We ran PBEsol on HSE06 geometries on a vacancy–Y defect pair (V_N–Y_Al) in wurtzite AlN (P63mc, No. 186) (q = -2, S = 1/2, approximate Cs symmetry) and found that its sum of Al atomic spin populations is 0.51 electrons, its sum of N atomic spin populations is 0.26 electrons and its sum of Y atomic spin populations is 0.24 electrons.
When Al on B's site next to Be on B's site in h-BN (P63/mmc) (at the measured lattice, charge +1, spin 1, about C1 symmetry) is calculated with PBEsol on HSE06 geometries, the sum of Al atomic spin populations is 0.01 electrons, the sum of B atomic spin populations is 0.03 electrons, the sum of Be atomic spin populations is 0.01 electrons and the sum of N atomic spin populations is 1.96 electrons.
When interstitial Ni in α-Al2O3 (R-3c) (charge +3, spin 1/2, about Ci symmetry) is calculated with r2SCAN on HSE06 geometries, the sum of Al atomic spin populations is 0.00 electrons, the sum of Ni atomic spin populations is 0.79 electrons and the sum of O atomic spin populations is 0.21 electrons.
We ran HSE06 on a F–Al defect pair (F_O–Al_Zr) in HfO4Zr (Pc, No. 7) (polar o-phase, (001) planes stacked Hf/Zr/Hf/Zr, q = +1, spin state S = 1/2, O site with a first shell of 2 Hf + 1 Zr at d_avg = 2.11 Å, local symmetry ~C1) (remark: a lower, rearranged state exists) and found that its sum of Al atomic spin populations is -0.01 electrons, its sum of F atomic spin populations is 0.00 electrons, its sum of Hf atomic spin populations is -0.01 electrons, its sum of O atomic spin populations is 1.03 electrons and its sum of Zr atomic spin populations is 0.00 electrons.